amorphous InGaZnO4 (cooled at 3 K/ps), Ga atom (bonded to 5 O at 1.80 to 2.19 Å), defect-free, quenched sample 7 by HSE06 on r2SCAN geometries (remark: such values missed their lab check; a learned potential made the glass) => nuclear quadrupole coupling constant C_Q of ⁷¹Ga 20.6 MHz